Computed values

Calculations on alpha-Li3N (-2% biaxial strain in the (0001) plane) with DFT (PBEsol) yield a ΔE vs. the undeformed cell of 4.518 meV atom⁻¹ and an average in-plane normal stress (+ tensile, − compressive) of -3.503 GPa.
With EAM (force field), we obtain for Mo6 Ni2 Pt1 in P-3m1 a lowest ω_opt(Γ) (< 0 if imaginary) of 24.79 cm-1.
Calculations on ordered InAs0.875Sb0.125 in P-4m2 (+3.6% biaxial strain in the (001) plane, other dimensions held) with DFT (r2SCAN) yield a ΔE vs. the undeformed cell of 26.22 meV atom⁻¹ and an average in-plane normal stress (+ tensile, − compressive) of 3.700 GPa.
With DFT (PBEsol), we obtain for As2 Ge1 Ti4 Zr2 in Amm2 (at 1.5 GPa) a D(E) averaged from about 0.2 eV below to about 0.2 eV above EF of 0.577 states/eV per atom.
With rVV10, we obtain for Br6 Cu2 Rh1 in R-3 a magnetic moment per atom of 0.11 μB/atom.
With LAK, we obtain for Ag5Al4 in Immm (-1.2% biaxial strain in the (010) plane) a calculated band gap of 0.00 eV.
With DFT (PBEsol), we obtain for Al2 La1 O6 Y1 in Imm2 an average volume per atom of 10.5 Å³ per atom.
Calculations on SrZrTeO6 in P312 with DFT (PBEsol) yield a formation energy per atom of -2.44 eV atom⁻¹.
With DFT (PBEsol), we obtain for Ag1 Hf1 Zr1 in I4mm an aggregate compressional wave velocity VP of 4.231 km/s, an isotropic aggregate VS of 2.190 km/s and a Debye characteristic temperature from elastic data of 267.9 K.
With DFT (PBEsol), we obtain for RuCo2NiAl2 in P3m1 (at 2.5 GPa) a D(E) averaged from about 0.2 eV below to about 0.2 eV above EF of 0.837 states/eV per atom, an electron spin polarization in an energy window around EF of 8.05 % and a largest local magnetic moment (spin contribution) of 0.699 μ_B.
With rev-vdW-DF2, we obtain for cyclohexasulfur (S) a calculated smallest direct gap of 1.884 eV.
With SevenNet-0 (machine-learned potential), we obtain for Ru1 Ti4 in R-3m (remark: without LO-TO splitting) a highest optical phonon frequency at Γ of 180 cm-1.
With hybrid DFT (HSE06), we obtain for ullmannite-type IrBiSe (+1.6% uniaxial strain along [111], other dimensions held) a calculated band gap of 1.13 eV.
With rVV10, we obtain for C12H12N2Te2 in P-1 a calculated band gap of 1.11 eV.
As measured, Fe0.5Ni0.5 (alloy, Fm-3m) has an ordered moment of 2.54 μB (single crystal, for Fe, 300 K, disordered, neutron scattering). Calculations on NiFe in Pm-3m with r²SCAN+rVV10 yield a D(E) averaged from about 0.2 eV below to about 0.2 eV above EF of 1.318 states/eV per atom, an average Fermi velocity of 3.087 10⁵ m/s, an electron spin polarization in an energy window around EF of -79.11 % and a largest local magnetic moment (spin contribution) of 3.150 μ_B.
Calculations on Cd2 Ni1 Ti1 Zn4 in P4/mmm with MACE-MPA-0 (machine-learned potential) (remark: doubtful: it relaxed to a cell whose proportions differ from the given one's by over 8%) yield a C44 of 59.30 GPa, a νH of 0.326, an aggregate compressional wave velocity VP of 4.226 km/s, an isotropic aggregate VS of 2.150 km/s and a Debye characteristic temperature from elastic data of 285.3 K.
With hybrid DFT (HSE06), we obtain for C1 Ga1 Ti3 in Pm-3m (remark: doubtful: it includes the strain energy of another functional's geometry) a formation energy per atom of -0.72 eV atom⁻¹.
With DFT (PBEsol), we obtain for B4SbAsP2 in Pm (+1.5% shear strain between [010] and [001]) (remark: doubtful: the gap is so narrow that the bands may be inverted) a directionally averaged hole effective mass (harmonic mean) of 0.339 m₀.
Calculations on Ge1 V1 W1 in P4/nmm with DFT (r2SCAN) yield a formation energy per atom of 0.03 eV atom⁻¹.
With r²SCANh, we obtain for Ag1 Ca2 Cl6 Li1 in R3 a calculated smallest direct gap of 5.117 eV.
Calculations on O1 V3 in I-42m with PBEsol+DMFT yield a largest screened d-shell local moment in the paramagnetic phase of 0.371 μ_B, a max. instantaneous d moment of 1.970 μ_B and a quasiparticle mass enhancement of 1.375.
With DFT (r2SCAN), we obtain for C2 Hf1 Si1 in Pmc2_1 a calculated band gap of 0.56 eV.
Calculations on CoPt3 in Pm-3m (-1% biaxial strain in the (110) plane) with PBEsol+DMFT yield a largest screened d-shell local moment in the paramagnetic phase of 1.635 μ_B, a max. instantaneous d moment of 1.924 μ_B and a quasiparticle mass enhancement of 3.214.
With DFT (PBEsol), we obtain for Pd5 V1 in Cmmm (-1.6% biaxial strain in the (100) plane) a D(E) averaged from about 0.2 eV below to about 0.2 eV above EF of 1.003 states/eV per atom, an electron spin polarization in an energy window around EF of 21.61 %, a largest local magnetic moment (spin contribution) of 0.448 μ_B, a ΔE vs. the undeformed cell of 5.535 meV atom⁻¹ and an average in-plane normal stress (+ tensile, − compressive) of -4.056 GPa.